FeB in Pnma, (001) surface, 5.9 Å film
functional: GGA-PBEsol
DOS within ~0.2 eV of E_F: 0.607 states/eV per atom
degree of spin polarisation around E_F: -51.79 %
largest local spin magnetic moment μ_spin: 1.896 μ_B

Co2NiTa in No. 119, (100) face, t_film = 3.6 Å
functional: vdW-DF-cx
DOS within ~0.2 eV of E_F: 1.277 states/eV per atom
degree of spin polarisation around E_F: -4.85 %
largest local spin magnetic moment μ_spin: 0.483 μ_B

Nb2PdSi2 in No. 127, (100) face, t_film = 9.6 Å
functional: r2SCAN+SOC
DOS within ~0.2 eV of E_F: 0.743 states/eV per atom

nickel monoboride in No. 141, (110) face, t_film = 5.2 Å
functional: r²SCAN
DOS within ~0.2 eV of E_F: 0.421 states/eV per atom

LaAg2Si2 in I4/mmm, (100) surface, 6.4 Å film
functional: HSE
remark: doubtful
DOS within ~0.2 eV of E_F: 0.332 states/eV per atom

Hf6MnZn5 in No. 71, (001) face, t_film = 20.5 Å
functional: vdW-DF-cx
DOS within ~0.2 eV of E_F: 0.650 states/eV per atom

Nb5Ta6 in No. 12, (100) face, t_film = 17.6 Å
functional: GGA-PBEsol
DOS within ~0.2 eV of E_F: 1.286 states/eV per atom

Ni4S, (001)-oriented film, t ≈ 10 Å, outermost Ni atoms replaced with Mn
functional: r²SCAN
DOS within ~0.2 eV of E_F: 0.697 states/eV per atom
degree of spin polarisation around E_F: -12.44 %
largest local spin magnetic moment μ_spin: 3.925 μ_B

CuHf6Te2 in No. 189
functional: GGA-PBEsol
DOS within ~0.2 eV of E_F: 0.457 states/eV per atom
Voigt–Reuss–Hill shear modulus: 62.90 GPa
VRH Young's modulus: 162.7 GPa
elastic stiffness c11: 219.6 GPa
elastic stiffness c12: 95.11 GPa
elastic stiffness c13: 92.77 GPa

CuLaMg in No. 189, (10-10) face, t_film = 13.2 Å
functional: LDA
DOS within ~0.2 eV of E_F: 1.087 states/eV per atom

uranium monoarsenide in No. 221, (110) face, t_film = 14.6 Å
functional: MS1
DOS within ~0.2 eV of E_F: 2.200 states/eV per atom
degree of spin polarisation around E_F: 90.11 %
largest local spin magnetic moment μ_spin: 2.673 μ_B

Pt4V in No. 87, (101) face, t_film = 9.8 Å
functional: HSE
DOS within ~0.2 eV of E_F: 0.615 states/eV per atom

Cu4Si2Ti3 in No. 189, (10-10) face, t_film = 15.7 Å
functional: HSE
DOS within ~0.2 eV of E_F: 0.352 states/eV per atom

Bi2PSn4 in No. 166
functional: vdW-DF-cx
DOS within ~0.2 eV of E_F: 0.461 states/eV per atom
Voigt–Reuss–Hill shear modulus: 20.83 GPa
VRH Young's modulus: 54.45 GPa
elastic stiffness c11: 80.79 GPa
elastic stiffness c12: 35.99 GPa
elastic stiffness c13: 33.88 GPa

AuPtW in No. 129
functional: HSEsol
DOS within ~0.2 eV of E_F: 0.356 states/eV per atom

AgMgSn2Sr in No. 119, (100) face, t_film = 11.5 Å
functional: r²SCAN
DOS within ~0.2 eV of E_F: 0.295 states/eV per atom

AlPtY2 in No. 123, (110) face, t_film = 5.0 Å
functional: HSE
DOS within ~0.2 eV of E_F: 0.944 states/eV per atom

Al2Co2Ni3 in No. 12, (100) face, t_film = 11.2 Å
functional: HISS
DOS within ~0.2 eV of E_F: 0.253 states/eV per atom
degree of spin polarisation around E_F: -10.42 %

AlHf8 in No. 139
functional: optB88-vdW
DOS within ~0.2 eV of E_F: 0.982 states/eV per atom

YSc2Pd3 in P4/mmm, (110) surface, 4.7 Å film
functional: r²SCAN
DOS within ~0.2 eV of E_F: 0.729 states/eV per atom

AgSc4Zn in No. 123, (110) face, t_film = 9.2 Å
functional: r2SCAN+SOC
DOS within ~0.2 eV of E_F: 1.221 states/eV per atom

Cu2Si2Zr in No. 139, (100) face, t_film = 5.6 Å
functional: r²SCAN
remark: doubtful
DOS within ~0.2 eV of E_F: 0.329 states/eV per atom

Rh8Sn in No. 139
functional: r2SCAN+D3(BJ)
DOS within ~0.2 eV of E_F: 1.494 states/eV per atom

CaSc4Zn5 in No. 123, (101) face, t_film = 9.9 Å
functional: r2SCAN+D3(BJ)
DOS within ~0.2 eV of E_F: 0.895 states/eV per atom

As5HfLa4 in No. 79, (100) face, t_film = 14.1 Å
functional: r²SCAN
DOS within ~0.2 eV of E_F: 0.244 states/eV per atom

CoGeNb in No. 186, (11-20) face, t_film = 8.0 Å
functional: GGA-PBEsol
DOS within ~0.2 eV of E_F: 0.889 states/eV per atom

Fe4NiPd4 in No. 139, (110) face, t_film = 11.4 Å
functional: HSEsol
remark: doubtful: the cells may be in different spin or electronic states, so their differences needn't come from the stated change
DOS within ~0.2 eV of E_F: 0.327 states/eV per atom
degree of spin polarisation around E_F: -29.55 %

Ag2SrZn in No. 166, (11-20) face, t_film = 9.1 Å
functional: BEEF-vdW
DOS within ~0.2 eV of E_F: 0.400 states/eV per atom

SScZr in No. 129, (100) face, t_film = 5.4 Å
functional: r²SCAN
DOS within ~0.2 eV of E_F: 0.745 states/eV per atom

Ga, (010) film, about 12 Å thick, with Al for the outermost Ga
functional: PBEsol+D4
remark: doubtful
DOS within ~0.2 eV of E_F: 0.408 states/eV per atom

IrSiY2 in No. 38, (010) face, t_film = 6.2 Å
functional: HSE
DOS within ~0.2 eV of E_F: 0.547 states/eV per atom

AuPd2Pt in No. 166, (11-20) face, t_film = 11.1 Å
functional: GGA-PBEsol
DOS within ~0.2 eV of E_F: 1.563 states/eV per atom